First-principles data

Crystal, Symmetry, Case, Method, Wavenumber of the most intense infrared band in the 150–450 cm⁻¹ region [1/cm], Maximum IR mode intensity (150–450 cm⁻¹) [km/mol per formula unit], Volume-normalised total infrared band strength in the range 150–450 cm⁻¹ [km/mol per Å³], "Strength of the most intense infrared absorption line from 150 to 450 cm⁻¹, normalised to the whole-spectrum total [%]", Highest zone-centre vibrational wavenumber excluding the longitudinal-optical (LO) shift [1/cm]
Ag2GaAlTe4, I-4, window: 150 450, DFT (r2SCAN), 300, 528, 4.93, 39, 300